Simulation summary

interstitial N in a stack of amorphous Al2O3 between TaN(001) electrodes with 4.8 more O per nm², in the electrode's outer plane at interface 1, 8.0×10¹³ per cm² by PBEsol (remark: one site in one model; another form of the defect shifts it differently; only its sign was checked against measurements) => shift in electron barrier height (positive if the EWF increases) 0.16 eV
the gas-phase reaction CoCp(CO)2 + Si(OH)4 → Co(OSi(OH)3)(CO)2 + CpH, second reactant: a molecular model of a silanol, in a model with no Si-H; surface modeled: silica by ωB97X-D3(BJ) => length of the newly formed H–C bond in the second product 1.11 Å, MBO(H–C) for the new bond in the second product 0.92
gas-phase dissociative electron attachment e⁻ + AlH3(NEtMe2) → AlH3⁻ + NEtMe2 by ωB97M-V//ωB97X-D3(BJ) (remark: not checked against measurements) => reaction threshold energy from thermochemistry at 0 K 1.08 eV
monoclinic ZrO2, (V_O–H_i) defect complex, charge +1, at a 3-fold site of O, C1 symmetry, local vibrational mode: the 2nd highest of 2 by r2SCAN (remark: the H fills the vacancy) => harmonic frequency 1085 cm⁻¹
c-BP, C_B defect, neutral, 1 unpaired electron, 1e20 defects/cm³ by HSE06 (partly with r2SCAN force constants) + T-matrix and Boltzmann transport (remark: the same calculation in r2SCAN missed its lab check; leaves out scattering by the defect's spin or reorientation; from a small supercell, whose images affect the defect strongly) => phonon thermal conductivity at 200 K 812 W/m-K, phonon thermal conductivity at 400 K 316 W/m-K, phonon thermal conductivity at 600 K 196 W/m-K
cubic diamond (C) by HSE06 (as a correction to r2SCAN forces) => lattice parameter along the a axis 3.543 Å; vs expt.: a = 3.567 Å (diamond, 300 K)
an O vacancy holding one H in amorphous In2O3, Fermi level at the conduction band minimum, against ½O2 and ½H2 by HISS (remark: a learned potential made the glass; not checked against measurements; only 7 of 21 sites gave a value; some of its traps are shallow in r2SCAN, and may ionise in a larger cell) => SD of E_form over sites (charge state -1) 0.56 eV
InIrLi2 [F-43m], (111) top surface, current along [10-1], single crystal with fully diffuse surfaces by r2SCAN + a Boltzmann size-effect model (remark: not checked against measurements; its bulk resistivity comes from a calculation that missed its lab check) => resistivity at 295 K for a film thickness of 5 nm 17.1 μΩ cm, resistivity at 295 K for a film thickness of 10 nm 12.6 μΩ cm, resistivity at 295 K for a film thickness of 20 nm 10.1 μΩ cm